Calculated properties

We ran PBE on ordered Hf0.5Zr0.25Ti0.25N (P2/m) (-1% biaxial strain in the (001) plane) and found that its largest N–ligand distance in the first coordination shell is 2.266 angstrom and its lattice strain perpendicular to the (001) planes is 0.822 %. When In5Y3N8 (Cmm2) (+2.4% biaxial strain in the (001) plane) is calculated with LDA, the largest N–ligand distance in the first coordination shell is 2.478 angstrom and the lattice strain perpendicular to the (001) planes is -1.371 %. When ordered ZnGe0.5Si0.5N2 (Pc) (-0.5% uniaxial strain along [001]) is calculated with PBE, the largest N–ligand distance in the first coordination shell is 2.079 angstrom and the mean ε_trans is 0.134 %. We ran r²SCAN on WVN2 (Imm2) (-2% uniaxial strain along [100]) and found that its largest N–ligand distance in the first coordination shell is 2.136 angstrom and its mean ε_trans is 0.402 %. When Al2InN3 (Cm) (+3% biaxial strain in the (010) plane) is calculated with PBEsol, the largest N–ligand distance in the first coordination shell is 2.196 angstrom and the lattice strain perpendicular to the (010) planes is -1.806 %. We ran r²SCAN on ordered Ta0.4Nb0.6N (C2/m) (at 8 GPa) and found that its largest N–ligand distance in the first coordination shell is 2.320 angstrom and its relative volume change is -2.338 %. We ran rVV10 on AlBN2 (Amm2) and found that its largest N–ligand distance in the first coordination shell is 1.715 angstrom. We ran PBEsol on AlSc2N3 (C2/m) (-1.5% uniaxial strain along [100]) and found that its largest N–ligand distance in the first coordination shell is 2.255 angstrom and its mean ε_trans is 0.293 %. When Nb5TaN6 (C2/m) (+2% biaxial strain in the (001) plane) is calculated with PBEsol, the largest N–ligand distance in the first coordination shell is 2.266 angstrom and the lattice strain perpendicular to the (001) planes is -1.533 %. When NbNBr (Pmn21) is calculated with r²SCAN+D3(BJ), the largest N–ligand distance in the first coordination shell is 2.070 angstrom. We ran PBEsol on Ta3CN2 (Amm2) (+1% biaxial strain in the (010) plane) and found that its largest N–ligand distance in the first coordination shell is 2.185 angstrom and its lattice strain perpendicular to the (010) planes is -0.681 %. When AlSc5N6 (C2/m) (-0.5% uniaxial strain along [100]) is calculated with PBE, the largest N–ligand distance in the first coordination shell is 2.266 angstrom and the mean ε_trans is 0.092 %. We ran PBE on Nb2Ta2TiN5 (C2/m) (+0.5% biaxial strain in the (001) plane) and found that its largest N–ligand distance in the first coordination shell is 2.315 angstrom and its lattice strain perpendicular to the (001) planes is -0.369 %. When ordered Ge1.5Si1.5N4 (Imm2) (+1% biaxial strain in the (001) plane) is calculated with r²SCAN, the largest N–ligand distance in the first coordination shell is 1.992 angstrom and the lattice strain perpendicular to the (001) planes is -0.786 %. When AlB3N4 (Imm2) (at 2 GPa) is calculated with PBE+D3(BJ), the largest N–ligand distance in the first coordination shell is 1.565 angstrom and the relative volume change is -5.482 %. When ordered Hf1.5Zr1.5AlN (Amm2) (+3.6% biaxial strain in the (100) plane) is calculated with PBEsol, the largest N–ligand distance in the first coordination shell is 2.314 angstrom and the lattice strain perpendicular to the (100) planes is -2.341 %.